Simulation summary

When TlMnO₃ (P6₃cm, No. 185) is calculated with r²SCAN, the largest on-site spin moment is 3.780 Bohr magnetons.

When HfZrO₄ (I4₁/a, No. 88) is calculated with PBE0@PBE, the calculated band-gap energy is 6.99 eV.

We ran r2SCAN+D3(BJ) on W2Hf2S7Se (Pm) and found that its formation enthalpy is -1.14 eV/atom.

When Zn₂GaAl₃O₈ (Cm, No. 8) (biaxially strained by +1.5% in the (001) plane) is calculated with PBEsol+D3(BJ), the average electron effective mass is 0.28 mₑ.

When Li₃PS₄ (I4̄2m, No. 121) (at 2.5 GPa) is calculated with GGA-PBE, the directional harmonic mean hole mass ⟨1/m_h*⟩⁻¹ is 1.304 mₑ.

We ran GGA-PBEsol on Ba₂ZrSnO₆ (Fm3̄m, No. 225) and found that its ρ_calc is 6.742 g/cm³, its average distance from each atom to its closest neighbor is 2.244 Å, its cell parameter a is 8.301 Å and its average distance from the Sn site to its 6 nearest neighbors is 2.070 Å.

We ran BLYP on NaHHf₂O₅ (Cm, No. 8) and found that its directional harmonic mean hole mass ⟨1/m_h*⟩⁻¹ is 1.633 mₑ.

We ran GGA-PBEsol on ZrPt₂NiGe₄ (Pm, No. 6) (-2% uniaxial strain parallel to [010]) and found that its N(E) within ~0.2 eV of E_F is 0.501 states/eV per atom, its E_strained − E_unstrained is 1.980 meV/atom and its applied uniaxial stress (σ > 0 for tension) is -1.968 GPa.